With GGA-PBEsol, we obtain for boron interfacial diffusion at the coincidence-lattice interface of Rh(111) against Al-terminated Al2O3(0001) in its α phase (3:1 heterointerface supercell, azimuthal angle 30°, misfit strain of -2.2% and -2.2% accommodated in Al2O3) (remark: the same calculation in r2SCAN missed its lab check; an idealized interface; the cell's two interfaces act on each other across the thin layer) a migration barrier of the interstitial B (along [-101]) of 1.48 eV and a migration barrier of the interstitial B (along [1-21]) of 1.48 eV.

With r2SCAN ΔSCF on HSE06 geometries, we obtain for an O atom (bonded to 4 Al at 1.80 to 2.07 Å; 4.6 Å into the amorphous Al2O3 from the interface) in a stack of amorphous Al2O3 on amorphous InGa3Zn2O8 (remark: atoms' shifts narrowly missed their lab check; one small model of the interface) a core-level O 1s binding-energy shift (relative to the mean line inside the amorphous Al2O3) of 0.44 eV.

With harmonic transition-state theory on optB88-vdW//rev-vdW-DF2, we obtain for the breakup of surface-bound Ir(CH2CHCH2)3 into adsorbed Ir(CH2CHCH2)2 and CH2CHCH2 fragments on the (111) face of iridium already carrying 5.6 NH per square nanometer (1.61 nm² of surface per periodic cell) (remark: the same calculation in rev-vdW-DF2 missed its lab check on clean surfaces' barriers; the layer has a lower arrangement that the search missed; the search may have missed a lower arrangement of the layer; any barrier to entering the layer is left out; no saddle, and the path may rise further; may be too fast, as any rise to the separated fragments isn't counted) a log10 of the reaction probability per collision from the gas (300 °C, if the layer doesn't block it) of -4.6.

With HSE06 on r2SCAN geometries, we obtain for an O atom (bonded to 2 In and 1 Ga; 3.02 Å from the defect) at interstitial H (charge -1; as a hydroxyl; nearest metals Zn at 2.4 Å, Zn at 2.4 Å, Ga at 2.8 Å, In at 2.9 Å and Ga at 3.0 Å) in amorphous In-Ga-Zn-O (In:Ga:Zn = 2:1:1) (remark: such values missed their lab check; a learned potential made the glass; it may ionize in a larger cell; metals trap two of the electrons, and in HSE06 such forms are almost never as stable as charge +1) a quadrupole coupling C_Q of ¹⁷O of 5.74 MHz.